Computed values

We ran DFT-r2SCAN on intermetallic LaPt2Al3 (P6/mmm, hexagonal) and found that its ΔHf is -1.05 eV atom⁻¹.
When CaB2S4 (Cccm, orthorhombic) is calculated with r2SCAN+rVV10, the calculated direct band gap is 2.447 eV.
When intermetallic Hf3Sn (P63/mmc, hexagonal) is calculated with DFT-HSE06, the V/N is 21.6 Å³/atom.
When In2Ga2NSb3 (P3m1, trigonal) (under +2.4% shear between [11-20] and [0001]) is calculated with DFT-PBEsol, the minimum optical phonon frequency ω_min at the Γ point (imaginary modes negative) is 24.51 cm^-1.
When YCdIn2 (C2/m) is calculated with DFT-r2SCAN, the electronic density of states near the Fermi level (within about 0.4 eV) is 0.348 states/eV per atom and the maximum zone-centre vibrational frequency of the computational cell is 174.0 cm^-1.
When AcAgOSe (P4/nmm, tetragonal) is calculated with DFT (LDA) (remark: without LO-TO splitting), the highest Γ-point phonon frequency is 426 cm^-1.
When RbLiTeBr6 (P312, trigonal) is calculated with PBEsol+D3 (remark: doubtful: it relaxed to a cell whose proportions differ from the given one's by over 8%), the ΔHf is -1.29 eV atom⁻¹.
We ran DFT-HSE06 on Mg2SnHg3Se3Te3 (Cm, monoclinic) (in the Mg2ZnHg3Se3Te3 lattice) (remark: without LO-TO splitting) and found that its highest Γ-point phonon frequency is 306 cm^-1.
We ran TASK on AsSeCl (C2/m, monoclinic) (at a pressure of 3 GPa) and found that its calculated band gap is 1.42 eV.
We ran PET-OMAD-S (machine-learned potential) on AuIn2 (Fm-3m) (-0.8% uniaxial strain along [111]) and found that its minimum optical phonon frequency ω_min at the Γ point (imaginary modes negative) is 115.7 cm^-1.
We ran DFT-r2SCAN on Rb5AgSOTe (P4mm, tetragonal) and found that its static εr is 7.7.
When Ba2SiGe (Amm2) is calculated with MACE-MPA-0 (machine-learned potential), the minimum optical phonon frequency ω_min at the Γ point (imaginary modes negative) is 65.57 cm^-1.
When Ga2Al5P4Sb3 (R3m, rhombohedral) (+1.5% (11-20) biaxial strain) is calculated with DFT-HSE06, the V/N is 24.5 Å³/atom.
When intermetallic ScCuNiSn (F-43m, cubic) is calculated with DFT-PBEsol, the minimum optical phonon frequency ω_min at the Γ point (imaginary modes negative) is 112.8 cm^-1, the electron-phonon coupling parameter is 0.315 and the electron mean free path (EMFP) at room temperature is 6.496 nm.
When GaAl2N2P (I-4m2, tetragonal) is calculated with DFT-PBEsol, the θD^el is 592.6 K.
When CrB (Pnma) is calculated with DFT-PBEsol, the electronic density of states near the Fermi level (within about 0.2 eV) is 0.828 states/eV per atom.
When the rubidium potassium palladium bromide RbKPdBr4 (Pmmm, orthorhombic) is calculated with vdW-DF2, the minimum optical phonon frequency ω_min at the Γ point (imaginary modes negative) is 57.08 cm^-1.
When MgGa2SnN4 (I-42m) is calculated with r2SCAN+rVV10, the ΔHf is -0.59 eV atom⁻¹.
When the potassium scandium sulfide KScS2 (R-3m, rhombohedral) is calculated with WC, the calculated band gap is 1.69 eV.
When the calcium zinc platinum nitride Ca2ZnPtN (P4/mmm, tetragonal) is calculated with DFT-PBEsol, the electronic density of states near the Fermi level (within about 0.2 eV) is 0.431 states/eV per atom, the isotropic shear modulus μ (Hill approximation) is 42.93 GPa, the Hill-averaged Young's modulus is 109.6 GPa, the elastic modulus C11 is 144.0 GPa, the elastic modulus C12 is 32.62 GPa and the elastic modulus C13 is 53.93 GPa.
When Rb2HfClBr5 (I4mm, tetragonal) is calculated with r2SCAN+D3(BJ), the average ε∞ is 3.195, the orientationally averaged refractive index in the long-wavelength limit is 1.787 and the ne − no is -0.025.
We ran DFT-PBEsol on BaPb2V6O18 (C2) (+4.5% shear strain between [001] and [010]) and found that its strain-induced change in total energy is 1.789 meV atom⁻¹ and its tangential stress is 0.857 GPa.
When Ga2Al3As5 (Cm) is calculated with DFT-HSE06, the calculated direct band gap is 2.171 eV.
We ran PET-OMAD-S (machine-learned potential) on intermetallic Mg3NiSc4 (Im-3m, cubic) and found that its θD^el is 390.4 K.